DFT results

According to DFT (PBE), CuNi(11-20) in P-6m2, no. 187 (6.2 Å film) has an average DOS within approximately ±0.2 eV of the Fermi level of 1.047 states/eV per atom, a spin polarization near E_F of -58.54 % and a largest local magnetic moment (spin contribution) of 0.636 Bohr magnetons.
According to r2SCAN meta-GGA, a (0001) surface slab of La (about 9 Å thick, with Y for the outermost La) has an average DOS within approximately ±0.2 eV of the Fermi level of 2.443 states/eV per atom.
At the DFT-LDA level, SeTi(100) in Pnma, no. 62 (12.8 Å film) shows an average DOS within approximately ±0.2 eV of the Fermi level of 1.002 states/eV per atom.
According to r2SCAN meta-GGA, Si4TiZr(010) in Pmmn, no. 59 (7.2 Å film) (remark: doubtful) has an average DOS within approximately ±0.2 eV of the Fermi level of 0.324 states/eV per atom.
According to DFT (PBEsol), OPaS(110) in F-43m, no. 216 (8.4 Å film) has an average DOS within approximately ±0.2 eV of the Fermi level of 1.967 states/eV per atom.
At the DFT (PBEsol) level, GeSiW(001) in Cmcm, no. 63 (9.2 Å film) shows an average DOS within approximately ±0.2 eV of the Fermi level of 0.625 states/eV per atom.
At the PBE+D4 level, fcc Au(111) (11.8 Å film) shows an average DOS within approximately ±0.2 eV of the Fermi level of 0.305 states/eV per atom.
According to DFT (PBEsol), Mo2W3(100) in C2/m, no. 12 (7.0 Å film) has an average DOS within approximately ±0.2 eV of the Fermi level of 0.863 states/eV per atom.
According to PBE+D3(BJ), rhombohedral Bi (remark: doubtful) has an average DOS within approximately ±0.2 eV of the Fermi level of 0.041 states/eV per atom.
At the DFT (PBEsol) level, In3SSeTe(11-20) in P3m1, no. 156 (4.1 Å film) shows an average DOS within approximately ±0.2 eV of the Fermi level of 0.268 states/eV per atom.
According to PBEsol+SOC, the (110) surface of WMoN in I41md (7.5 Å film) has an average DOS within approximately ±0.2 eV of the Fermi level of 0.621 states/eV per atom.
According to DFT (PBEsol), CoTi(110) in Pm-3m, no. 221 (12.5 Å film) (remark: doubtful) has an average DOS within approximately ±0.2 eV of the Fermi level of 0.967 states/eV per atom, a spin polarization near E_F of 11.06 % and a largest local magnetic moment (spin contribution) of 0.463 Bohr magnetons.